Relaxed structures from a DFT study of SiH2CH3 adsorbed on Si-terminated tetragonal MoSi2(112) precovered with 12.1 O per nm²

They can include metastable forms and reference structures, such as a clean host or a free molecule. Learned potentials proposed many of the starting structures, and made any amorphous part.

A slab (CH5Mo24O15Si61), relaxed in rev-vdW-DF2 with the first 48 atoms held:
106
Lattice="12.8556 0 0 -3.222 9.6417 0 0 0 27.5" pbc="T T F"
Si 3.178 3.18 6
Si 9.606 3.18 6
Si -0.039 6.394 6
Si 6.389 6.394 6
Si 3.172 9.608 6
Si 9.6 9.608 6
Si 5.609 2.397 6.673
Si 12.036 2.397 6.673
Si 2.392 5.611 6.673
Si 8.82 5.611 6.673
Si -0.825 8.825 6.673
Si 5.603 8.825 6.673
Mo 1.581 1.583 7.321
Mo 8.009 1.583 7.321
Mo 4.793 4.797 7.321
Mo 11.22 4.797 7.321
Mo 1.576 8.011 7.321
Mo 8.004 8.011 7.321
Si 3.982 0.769 7.968
Si 10.41 0.769 7.968
Si 0.765 3.983 7.968
Si 7.193 3.983 7.968
Si 3.977 7.197 7.968
Si 10.404 7.197 7.968
Si 3.196 3.199 8.641
Si 9.624 3.199 8.641
Si -0.02 6.413 8.641
Si 6.407 6.413 8.641
Si 3.191 9.627 8.641
Si 9.619 9.627 8.641
Mo 5.597 2.385 9.289
Mo 12.024 2.385 9.289
Mo 2.38 5.599 9.289
Mo 8.808 5.599 9.289
Mo -0.836 8.813 9.289
Mo 5.591 8.813 9.289
Si 1.57 1.571 9.937
Si 7.997 1.571 9.937
Si 4.781 4.785 9.937
Si 11.209 4.785 9.937
Si 1.564 7.999 9.937
Si 7.992 7.999 9.937
Si 4 0.787 10.609
Si 10.428 0.787 10.609
Si 0.784 4.001 10.609
Si 7.212 4.001 10.609
Si 3.995 7.215 10.609
Si 10.423 7.215 10.609
Mo 3.2 3.194 11.188
Mo 9.612 3.194 11.223
Mo -0.024 6.426 11.194
Mo 6.394 6.415 11.184
Mo 3.184 9.623 11.242
Mo 9.623 9.623 11.22
Si 5.587 2.437 11.992
Si 12.022 2.377 12.029
Si 2.427 5.574 12.004
Si 8.774 5.631 11.978
Si 5.588 8.802 12
Si -0.817 8.804 12.119
Si 8.095 1.623 12.549
Si 1.688 1.68 12.524
Si -1.536 4.871 12.496
Si 4.87 4.91 12.528
Si 1.635 8.085 12.535
Si 8.073 8.062 12.547
Mo 0.823 3.991 13.103
Mo 7.2 4.022 13.109
Mo 10.398 7.187 13.128
Mo 10.404 0.732 13.168
Mo 4.054 0.808 13.2
Mo 3.956 7.244 13.191
Si 6.184 0.57 14.388
Si 10.041 2.715 14.539
Si 2.208 5.837 14.579
Si -2.867 9.071 14.554
O 12.227 0.787 14.676
O 9.046 4.043 14.71
O 0.495 5.529 14.698
O 4.051 8.99 14.746
O 5.658 7.061 14.756
Si -0.06 2.45 14.923
O 3.937 2.647 14.856
Si 5.831 8.812 14.874
Si 5.582 3.215 14.961
Si 2.389 3.358 15.045
Si 6.574 5.635 14.984
Si 9.456 5.747 15.011
Si -0.887 6.498 15.003
Si -0.221 9.112 14.954
O 6.338 1.795 15.521
O 11.338 3.009 15.538
O -1.687 9.561 15.603
O 7.994 6.14 15.729
O 2.769 4.811 15.78
O 0.055 7.696 15.75
O 1.243 2.544 15.982
O 5.74 4.537 15.978
O 10.816 5.785 16.016
Si 6.394 9.13 17.16
H 7.88 8.959 17.254
H 9.757 1.975 17.39
H 8.058 1.424 17.487
C 9.093 1.187 17.774
H 5.734 8.032 17.934
H 9.158 1.214 18.872

A slab (CH5Mo24O15Si61), relaxed in rev-vdW-DF2 with the first 48 atoms held:
106
Lattice="12.8556 0 0 -3.222 9.6417 0 0 0 27.5" pbc="T T F"
Si 3.178 3.18 6
Si 9.606 3.18 6
Si -0.039 6.394 6
Si 6.389 6.394 6
Si 3.172 9.608 6
Si 9.6 9.608 6
Si 5.609 2.397 6.673
Si 12.036 2.397 6.673
Si 2.392 5.611 6.673
Si 8.82 5.611 6.673
Si -0.825 8.825 6.673
Si 5.603 8.825 6.673
Mo 1.581 1.583 7.321
Mo 8.009 1.583 7.321
Mo 4.793 4.797 7.321
Mo 11.22 4.797 7.321
Mo 1.576 8.011 7.321
Mo 8.004 8.011 7.321
Si 3.982 0.769 7.968
Si 10.41 0.769 7.968
Si 0.765 3.983 7.968
Si 7.193 3.983 7.968
Si 3.977 7.197 7.968
Si 10.404 7.197 7.968
Si 3.196 3.199 8.641
Si 9.624 3.199 8.641
Si -0.02 6.413 8.641
Si 6.407 6.413 8.641
Si 3.191 9.627 8.641
Si 9.619 9.627 8.641
Mo 5.597 2.385 9.289
Mo 12.024 2.385 9.289
Mo 2.38 5.599 9.289
Mo 8.808 5.599 9.289
Mo -0.836 8.813 9.289
Mo 5.591 8.813 9.289
Si 1.57 1.571 9.937
Si 7.997 1.571 9.937
Si 4.781 4.785 9.937
Si 11.209 4.785 9.937
Si 1.564 7.999 9.937
Si 7.992 7.999 9.937
Si 4 0.787 10.609
Si 10.428 0.787 10.609
Si 0.784 4.001 10.609
Si 7.212 4.001 10.609
Si 3.995 7.215 10.609
Si 10.423 7.215 10.609
Mo 3.201 3.201 11.186
Mo 9.616 3.188 11.206
Mo -0.019 6.421 11.192
Mo 6.393 6.413 11.19
Mo 3.195 9.618 11.235
Mo 9.606 9.626 11.211
Si 5.577 8.804 11.949
Si 5.581 2.411 12.038
Si 12.017 2.38 12.026
Si 2.423 5.569 11.981
Si 8.785 5.616 11.985
Si -0.808 8.807 12.187
Si 8.1 1.641 12.538
Si 1.697 1.676 12.517
Si -1.536 4.868 12.493
Si 4.87 4.906 12.527
Si 8.106 8.046 12.539
Si 1.625 8.107 12.552
Mo 0.827 3.988 13.101
Mo 7.206 4.025 13.106
Mo 10.409 7.172 13.107
Mo 10.426 0.719 13.211
Mo 4.051 0.814 13.218
Mo 3.942 7.248 13.213
Si 5.748 8.716 14.444
Si 6.104 0.507 14.484
O 12.352 0.762 14.63
Si 10.106 2.696 14.615
Si 2.202 5.837 14.556
Si -2.687 9.06 14.563
O 9.12 4.028 14.73
O 0.505 5.538 14.661
O 3.965 2.657 14.843
O 4.04 8.967 14.796
Si 0.001 2.424 14.933
O 5.666 7.061 14.883
Si 5.626 3.203 14.954
Si 2.425 3.374 15.028
Si 6.615 5.622 15.019
Si 9.504 5.744 15.015
Si -0.847 6.568 14.988
O 6.337 1.772 15.544
O 11.41 2.956 15.601
Si 0.055 9.34 15.588
O 8.04 6.118 15.745
O -1.625 9.542 15.697
O 2.793 4.834 15.76
O 0.123 7.673 15.76
O 1.314 2.538 15.98
O 5.775 4.514 15.994
O 10.869 5.811 15.999
Si 4.118 0.354 17.713
H 4.613 2.829 17.734
H 2.323 9.534 17.741
H 2.911 2.485 18.147
C 3.947 2.14 18.269
H 0.111 9.104 18.623
H 4.199 2.201 19.338
